{"compound": "hydroxylated monoclinic HfO₂ (1̄11) facet with 2.3 terminal OH and 2.3 μ-OH groups per nm²", "system": "surface O atom (bonded to 3 Hf, and to Hf of the adsorbate; 1.2 Å below the adsorbate-free surface's top heavy atom) beside the adsorbed product of the step O-Hf(C5H5)(NMe2)2* + H2O → O-Hf(C5H5)(NMe2)(OH)* + HNMe2 (earlier: HfCp(NMe2)3 binds at O-H and loses NMe2 as HNMe2), areal coverage of 0.76 per square nanometer", "method": "r²SCAN on r²SCAN+rVV10 geometries", "remark": "the product may have lower forms", "net Bader charge of the oxygen atom in the ground state [e]": -1.35, "final-state Bader charge of O, including the core-hole charge [e]": -0.83}
{"compound": "ordered Hf₀.₅Zr₀.₅O₂", "space_group": "Pc, no. 7", "system": "N_O, polar orthorhombic phase, alternating Hf/Zr (001) layers, charge state +1, O site coordinated by 2 Hf (2.04–2.13 Å) and 1 Zr (2.17 Å)", "method": "r2SCAN meta-GGA", "q_Bader(O) for one atom 2.9 Å from the defect center [e]": -1.32, "q_Bader(Zr) for one atom 2.9 Å from the defect center [e]": 2.67, "mean Bader charge per atom for 3 O atoms lying 3.1 Å from the defect center [e]": -1.33, "q_Bader(O) for one atom 3.2 Å from the defect center [e]": -1.34, "q_Bader(O) for one atom 3.3 Å from the defect center [e]": -1.33, "q_Bader(O) for one atom 3.7 Å from the defect center [e]": -1.35}
{"compound": "alpha-quartz silica", "space_group": "P3₂21, no. 154", "system": "(N_O–Hᵢ) defect complex, defect charge of 0", "method": "r2SCAN meta-GGA", "mean Bader charge per atom for 2 O atoms lying 3.1 Å from the defect center [e]": -1.62, "mean Bader charge per atom for 2 O atoms lying 3.2 Å from the defect center [e]": -1.62, "q_Bader(Si) for one atom 3.3 Å from the defect center [e]": 3.23, "q_Bader(Si) for one atom 3.5 Å from the defect center [e]": 3.23}
{"compound": "am-Al₂O₃ with a surface OH concentration of 7.2 per nm²", "system": "surface O atom (bonded to H and 2 Al, and to Ta of the adsorbate; donating an H bond to O; 1.4 Å below the adsorbate-free surface's top heavy atom) beside intact adsorbed TaF5, areal coverage of 0.90 per square nanometer", "method": "r²SCAN on r²SCAN+rVV10 geometries", "remark": "one small patch, and a learned potential made the glass; the surface is metastable, as it has a lower form; a bond of the surface opens", "net Bader charge of the oxygen atom in the ground state [e]": -1.51, "final-state Bader charge of O, including the core-hole charge [e]": -0.91}
{"compound": "monoclinic zirconia", "system": "Hf_Zr, defect charge of 0", "method": "r2SCAN meta-GGA", "q_Bader(O) for one atom 2.0 Å from the defect center [e]": -1.30, "q_Bader(O) for one atom 2.1 Å from the defect center (lower of 2 distinct values at this distance) [e]": -1.36, "average Bader charge of 2 O atoms 2.1 Å from the defect center (higher-valued of 2 types at that distance) [e]": -1.30, "mean Bader charge per atom for 3 O atoms lying 2.2 Å from the defect center [e]": -1.36, "q_Bader(Zr) for one atom 3.3 Å from the defect center [e]": 2.66, "mean Bader charge per atom for 2 Zr atoms lying 3.4 Å from the defect center [e]": 2.66}